We ran HSE06@PBE on monoclinic GaAl$_{5}$P$_{6}$ (space group Cm) (-2.4% uniaxial strain along [010]) and found that its calculated band gap is 2.09 eV. When tetragonal ordered MnSe$_{0.25}$Te$_{0.75}$ (space group P4mm) is calculated with DFT (LDA) (remark: not the ground state; doubtful: it includes the strain energy of another functional's geometry), the formation energy is -0.05 eV per atom.